Simulation summary

When beryllium diffusing interstitially in niobium (Im-3m, cubic) is calculated with r2SCAN meta-GGA (remark: this method missed its lab check), the energy of the highest saddle above the substitutional guest is 1.62 eV.
When silicon diffusing interstitially in hafnium (P63/mmc, hexagonal) is calculated with optB86b-vdW on r²SCAN geometries (remark: the same calculation in r2SCAN missed its lab check), the energy of the highest saddle above the substitutional guest is 2.48 eV.